An O atom (in H2O, which has no bond to the surface; bonded to 2 H) of reacted H2O2 (split into H2O (with no bond to the surface) and O (on Si)) on (111)-oriented silicon with its outermost atoms capped 1:1 by CH3 (surface coverage 0.87 nm⁻²) was studied in r2SCAN on r2SCAN+rVV10 geometries (remark: other products may be lower), where its Bader charge of O (ground state) equals -1.24 e.
Within HSE06 (partly with r2SCAN force constants) + T-matrix and Boltzmann transport, Ga on C's site in C [Fd-3m] (charge -1, no free-carrier scattering, 1e20 defects/cm³) (remark: the same calculation in r2SCAN missed its lab check on dopants that give free carriers) is found to have a lattice thermal conductivity at 200 K of 1030 W/(m K), a lattice thermal conductivity at 400 K of 547 W/(m K) and a lattice thermal conductivity at 600 K of 473 W/(m K).
Within r2SCAN+SOC, hexagonal La2B3Br [P-6m2] (DFT-r2SCAN optimised crystal structure) is found to have a product ρλ of resistivity and mean free path (constant mean free path, along a) of 40.9 ×10⁻¹⁶ Ω m², a product ρλ of resistivity and mean free path (constant mean free path, along c) of 43.0 ×10⁻¹⁶ Ω m² and a product ρλ of resistivity and mean free path (constant mean free path, from the conductivity's mean over directions) of 41.6 ×10⁻¹⁶ Ω m².
Within ωB97M-V/SMD//B3LYP-D4, the second intermediate in the aqueous cleavage of the Si-O bond of SiF3-OSi(OH)3 (a cluster model of SiO2) by HF with acetic acid (3 further explicit waters, etchant at 1 mol/L, its parts already together, associative path; at this point: adduct) is found to have a Si-O Wiberg bond order (bond to the leaving group) of 0.57, an intrinsic atomic orbital charge on the central Si of 1.98 e and an intrinsic atomic orbital charge on the leaving O of -1.04 e.
Within DD-RSH-CAM, a Mg interstitial in hexagonal MoTe2 (remark: a lower state may be missing; a less sure level; may be too deep; a charge may not be stable; this method missed its lab check) is found to have a transition level above valence band (+2/+1) of 0.79 eV, a transition level below conduction band (+2/+1) of 0.35 eV, a transition level above valence band (+1/0) of 0.98 eV and a transition level below conduction band (+1/0) of 0.16 eV.
half-Heusler NiZnSb (DFT-r2SCAN optimised crystal structure) was studied in r2SCAN + Boltzmann transport with a constant mean free path (remark: not checked against measurements), where its transverse orbital magnetoresistance Δρ/ρ (averaged over three axes, with field times mean free path at 100 T nm) equals 0.61 %, its transverse orbital magnetoresistance Δρ/ρ (averaged over three axes, with field times mean free path at 1000 T nm) equals 19 %, its longitudinal orbital magnetoresistance Δρ/ρ (averaged over three axes, with field times mean free path at 100 T nm) equals 0.60 % and its longitudinal orbital magnetoresistance Δρ/ρ (averaged over three axes, with field times mean free path at 1000 T nm) equals 16 %.
Within HSE06 on r2SCAN geometries, interstitial H (charge 0; as H on metal; nearest metals In at 2.2 Å, Ga at 2.7 Å, Ga at 2.9 Å, Zn at 3.0 Å and Zn at 3.0 Å) in amorphous InGaZnO_x (In/Ga/Zn molar ratio 1/3/2) (remark: not checked against measurements; a learned potential made the glass; this form is never the stable one in HSE06) is found to have a standard deviation of the whole ESR pattern from In, Ga and H hyperfine splittings of 41.0 mT, a standard deviation of the whole ESR pattern from In, Ga and H hyperfine splittings (without the nucleus that adds most) of 22.5 mT and a participation ratio of the spin (as a share of a cell of about 170 atoms) of 0.018.
Within r2SCAN+rVV10//rev-vdW-DF2, *CHOH → *COH + *H on the Al/Rh-terminated RhAl(110) facet (remark: not checked against measurements) is found to have a reaction energy (each species adsorbed separately) of -0.32 eV.
Within PBEsol on r2SCAN+rVV10 geometries, a free-standing (001) film of 2 cation layers cut from polar orthorhombic (Pca21) HfO2 (polar axis c, with 1 × (F⁻ added on the positive face and O replaced by F on the negative face) per 26 Å² cell, faces named by its polarization as cut) (remark: not checked against measurements) is found to have an energy of the crystal that it was cut from relative to the bulk monoclinic (P21/c) phase of 60.0 meV per cation.
Within HSE06-D3(BJ)//r2SCAN+rVV10, the reaction S-H* + SiMe3(NMe2) → S-SiMe3* + HNMe2 (first ligand exchange) on SH/H-terminated Ge(100)-(2×1), one of each per dimer, with all SH groups on the same side of the dimer row (cell cross-section 1.28 nm² parallel to the surface) (remark: r2SCAN+rVV10 missed its lab check on barriers; a barrierless path may exist; a lower path may exist; the saddle covers only part of the step) is found to have an activation barrier (from an intermediate) of 0.72 eV, a transition-state energy (relative to the separated reactants) of -0.05 eV, a reverse barrier (from the adsorbed products) of 0.96 eV and an overall barrier (largest rise from any state to a later one, desorption included) of 0.72 eV.
Within rev-vdW-DF2, OH* → H* + O* on Ir(211) (remark: not checked against measurements) is found to have a reaction energy (each species adsorbed separately) of -0.29 eV.
A Zn atom (bonded to 4 O; 2.64 Å from the defect) at interstitial H (charge +1; as a hydroxyl; nearest metals Ga at 2.2 Å, Zn at 2.4 Å, Zn at 2.5 Å, Zn at 2.6 Å and Ga at 2.7 Å) in non-crystalline Ga-Zn oxide of metal composition Ga:Zn = 1:1 was studied in DFT-r2SCAN (remark: not checked against measurements; a learned potential made the glass; without the cell's charged background, about 0.2 eV higher per unit of positive charge; with the core hole its sign may differ), where its initial-state Zn 1s binding-energy shift (relative to its element's mean in the defect-free film) equals 0.41 eV and its initial-state Zn 1s binding-energy shift (relative to the same atom without the defect) equals 0.28 eV.
The band of the symmetric Si-F stretch of F bonded to Si (one mode per cell) on amorphous SiO2 with 4.1 × 10¹⁴ F atoms/cm² (cell covering 1.5 square nanometres) was studied in rev-vdW-DF2 (remark: not checked against measurements; one small patch, and a learned potential made the glass), where its infrared intensity (per cell, field normal to the surface) equals 3.4 km/mol.
Within PBEsol on rescaled r2SCAN geometries, a free-standing 1.21 nm thick (110) film of NiAl [Pm-3m] (6 atomic layers, with 8.6 F atoms/nm² adsorbed in an ordered layer on the top face) (remark: this method missed its lab check on elements' work functions) is found to have a work function (mean of the top and bottom faces) of 5.03 eV.
Within r2SCAN+rVV10, a superlattice of alternating (110) layers of perovskite SrTiO3 and BaTiO3 (1 and 3 cation planes in turn, stress-free, space group Pm, pseudocubic axes a ≤ b) (remark: not checked against measurements; the cell is polar, so this may be a frozen ferroelectric's response; omits the quantum motion that keeps real SrTiO3 non-polar) is found to have an ionic polarization from formal charges of 21.3 μC/cm².
the gas-phase reaction CoCp(CO)2 + Si(OH)4 → Co(OSi(OH)3)(CO)2 + CpH (second reactant: a molecular model of a silanol, in a model with no Si-H; surface modeled: silica) was studied in ωB97X-D3(BJ) (remark: the new group bends back onto the metal, which a surface may not allow), where its reaction entropy at 298 K and 1 bar equals 30.1 J/(mol K) and its zero-point contribution to the reaction enthalpy equals -8.3 kJ/mol.
Within DFT-r2SCAN, oxygen vacancy (V_O) in amorphous indium gallium oxide with In:Ga = 1:1 (E_F at CBM, ½O2 as reference state, 180-atom structure no. 3) (remark: a learned potential made the glass; not checked against measurements; corrected for the glass's own relaxation) is found to have a formation energy at the most stable site (charge +2) of 1.61 eV.
Within r2SCAN+rVV10, a single W adatom on Pt(111) (remark: the program warned about an electronic state) is found to have a distance to the nearest Pt atom (at its lowest site) of 2.32 Å, a height above the clean surface's outermost atom (at its lowest site) of 1.55 Å, a Bader charge (at its lowest site) of 1.11 e, a magnitude of its Hirshfeld spin moment (at its lowest site) of 0.00 μB and an energy in the hcp hollow less that in the fcc hollow of 0.183 eV.
Within r2SCAN+rVV10, polar orthorhombic (Pca21) ZrO2 with La on 6.25% of the cation sites, Ti on 3.12% of the cation sites and compensating vacancies on 1.56% of the O sites (stress-free, one quasi-random Zr29La2TiO63 cell, uniform polarization reversal through the tetragonal structure) (remark: not checked against measurements) is found to have a switching barrier of 23.0 meV per formula unit, an energy of the reversed state relative to the start, with the dopants left in place of 4.5 meV per formula unit and a spontaneous polarization (half the charge switched along c) of 46.8 μC/cm².
stepped Rh(211) with one Rh atom at a depth of 2.2 Å replaced by Sb was studied in RPBE on rescaled rev-vdW-DF2 geometries (remark: the same calculation in rev-vdW-DF2 missed its lab check on pure metals), where its substitution energy (Sb taken from gaseous SbH3 minus 3/2 H2, Rh returned to solid Rh) equals -1.58 eV and its segregation energy (from the like site 4.5 Å deep, negative if this site is favored) equals -0.38 eV.
Within r2SCAN+rVV10, the reaction NH2* + aniline → NHPh* + NH3 (surface group's replacement) on β-Si3N4(10-10) surface with 4.5 NH2/nm² and 4.5 NH/nm² (calculated in a cell of 1.32 square nanometers) is found to have a length of the new Si-N bond in the product of 1.75 Å.
the aqueous half-reaction [SbOF2(OH)3]²⁻ + 2 H⁺ + 2 e⁻ ⇌ [SbF2(OH)3]²⁻ + H2O was studied in PBE0-D3(BJ)/SMD//B3LYP-D4 with 12 explicit outer waters (remark: the method's mean absolute error on like measurements is 0.19 V; a species often fell apart among outer waters), where its standard reduction potential vs SHE equals 0.54 V.
the removal of one oxygen atom from an isolated BO(OH) molecule to leave B(OH) was studied in CCSD(T)//ωB97X-D3(BJ) (remark: not checked against measurements), where its bond dissociation energy at 0 K equals 7.57 eV.
Within ωB97M-V//ωB97X-D3(BJ), dissociative ionization of gas-phase SnHCl2 by electron impact to give SnCl2⁺ + H + 2e⁻ (remark: not checked against measurements) is found to have a thermochemical threshold energy at 0 K of 10.99 eV.
Within r2SCAN+rVV10, bis(tert-butylimido)bis(dimethylamido)molybdenum adsorbed on a full inhibitor layer of butanal (bound by butanal → C4H7O* + ½ H2; 5.9 per nm²) on bare Mo(110) (1.54 nm² cell) (remark: not checked against measurements) is found to have a molecular adsorption energy (negative if bound) of -0.70 eV.
Within r2SCAN with semicore states, an O atom (bonded to 1 In, 1 Ga and 2 Zn at 1.88 to 2.35 Å) in InGaZnO4 (amorphous) (quenched, defect-free, sample ID 7) (remark: such values missed their lab check; a learned potential made the glass) is found to have a quadrupole coupling C_Q of ¹⁷O of 1.61 MHz.
solid Al2(mmp)2Cl4 (molecular crystal, space group P21/c, 2 formula units per primitive cell, hypothetical packing copied from the Ga analogue) was studied in rev-vdW-DF2, where its mean Al-Cl bond length equals 2.174 Å, its mean Al-O bond length equals 1.915 Å, its shortest intermolecular Cl-H contact equals 2.74 Å, its shortest intermolecular C-H contact equals 2.83 Å, its shortest intermolecular H-H contact equals 2.27 Å and its shortest intermolecular Al-C contact equals 4.38 Å.
Within LAK + Boltzmann transport with a constant mean free path, orthorhombic BaCuSn2 [Cmcm] (crystal structure from r2SCAN, cell edges c, a, b in order of increasing length) (remark: the same calculation in r2SCAN missed its lab check; so anisotropic that a polycrystal's value can lie far from the mean) is found to have an apparent carrier density from the size of the mean Hall coefficient at 295 K of 15.4 ×10²² cm⁻³ and a Hall mobility at 295 K per nm of mean free path of 0.202 cm²/(V s).
Within DFT-r2SCAN, an O vacancy in amorphous In-Ga-Zn oxide (In:Ga:Zn = 2:1:1) (mean over samples, Fermi level at the conduction band minimum, against ½O2) (remark: a learned potential made the glass; not checked against measurements) is found to have a lowest formation energy plus long-range migration barrier (charge +2) of 2.94 eV.
The etch step (*Si)2(*SiH)GeH + Cl2(g) → (*Si)(*SiH)GeHCl + *SiCl (Cl2 breaking the Ge-Si back bond) on Si0.5Ge0.5(100)-(2×1), with one H on each dimer atom (at a site where one Ge atom starts bonded to H at 1.54, Si at 2.40, Si at 2.41, Si at 2.44 Å, 1.22 nm² cell) was studied in r2SCAN+rVV10 (remark: one random arrangement of the alloy), where its zero-point correction to the adsorption energy before reaction equals 0.02 eV.
Within DFT-HSE06, the vacancy–vacancy complex (v_{C}–v_{C}) in 4H-SiC [P63mc] (kk configuration on C sites, total magnetic moment 1 μ_B for q = +1 and 0 μ_B for q = 0) is found to have a transition level above valence band (+1/0) of 1.68 eV and a transition level below conduction band (+1/0) of 1.46 eV.
Within HSE06 on r2SCAN geometries, a Zn atom (neighbours O at 1.91, 1.95, 1.97 and 2.07 Å; nearest metal Ga at 2.98 Å; 3.6 Å from the defect) at an O vacancy holding one H (charge 0; as H on metal; the missing O was bonded to 2 Ga and 1 Zn; nearest metals Zn at 1.6 Å, Ga at 1.9 Å, Ga at 2.2 Å, Zn at 3.3 Å and Zn at 3.6 Å) in non-crystalline Ga-Zn oxide of metal composition Ga:Zn = 2:1 (remark: a learned potential made the glass; this form is never the stable one in HSE06) is found to have a net s spin on the atom (in its PAW sphere) of -0.002 electrons, a net p spin on the atom (in its PAW sphere) of -0.002 electrons and a net d spin on the atom (in its PAW sphere) of 0.002 electrons.